When monoclinic lithium samarium oxide LiSmO₂ [No. 14] is calculated with r2SCAN, the Bader charge of O is -1.50 e.